Simulation summary

ωB97M-V//ωB97X-D3(BJ) predicts that Al(C2H5)2(CH3O) + CH3OH → Al(C2H5)(CH3O)2 + C2H6 (gas-phase protonolysis) (remark: this method missed its lab check on activation energies) has an enthalpy of the singlet transition state relative to the separated reactants at 298 K of -18.3 kJ mol⁻¹.